Q: What does r2SCAN with HSE06 band edges give for an O vacancy (V_O) in tetragonal arsenic pentoxide (8b position, fractional coordinates 0.16, 0.26, 0.77, equilibrated with the material's decomposition products) (remark: further charges may be stable)?
A: The formation energy with Fermi level in mid gap is 0.61 eV.

Q: What does r2SCAN with HSE06 band edges give for F replacing S (F_S) in tetragonal indium sulfide (Wyckoff position 16h (0, 0.01, 0.08), at the chemical potential limit most favourable to the defect) (remark: further charges may be stable)?
A: The formation energy with Fermi level in mid gap is -0.51 eV.

Q: What does r2SCAN with HSE06 band edges give for interstitial H (H_i) in tetragonal cadmium germanium nitride [No. 122] (under the most favorable growth conditions for the defect)?
A: The formation energy with Fermi level in mid gap is 0.38 eV.

Task: estimate the r2SCAN with HSE06 band edges result for Si replacing Al (Si_Al) in cubic ordered Ga0.75Al0.25P [No. 215] (under the most favorable growth conditions for the defect).
Answer: formation energy with Fermi level in mid gap 0.12 eV

Q: What does r2SCAN with HSE06 band edges give for interstitial H (H_i) in orthorhombic scandium tantalate [No. 30] (under the most favorable growth conditions for the defect) (remark: further charges may be stable)?
A: The formation energy with Fermi level in mid gap is 0.28 eV.

Q: What does r2SCAN+rVV10 with HSE06 band edges give for a Cd self-interstitial (Cd_i) in hexagonal cadmium selenide [No. 186] (under the most favorable growth conditions for the defect) (remark: further charges may be stable)?
A: The formation energy with Fermi level in mid gap is 0.51 eV.

Q: What does r2SCAN with HSE06 band edges give for Tb replacing Hf (Tb_Hf) in triclinic Hf2ON2 [No. 1] (1a site at x = 0.3, y = 0.04, z = 0.75, growth conditions giving the lowest defect formation energy) (remark: further charges may be stable)?
A: The formation energy with Fermi level in mid gap is 1.36 eV.

Q: What does r2SCAN with HSE06 band edges give for interstitial H in M-type LuTaO4 [C2/c] (in the growth that favours it most)?
A: The formation energy with Fermi level in mid gap is 1.03 eV.